| Formula | System | Functional | IAO net charge q(Sn) [e] | IAO charge per coordinated Cl (avg.) [e] | net charge of the inner-sphere water molecule in the intrinsic atomic orbital basis [e] | IAO charge on the most positive H [e] |
|---|---|---|---|---|---|---|
| [SnCl₂(H₂O)] (solvent: water) | TPY-3 geometry, singlet spin state | ωB97M-V/SMD//B3LYP-D4 with no outer waters | 0.96 | -0.56 | 0.16 | 0.439 |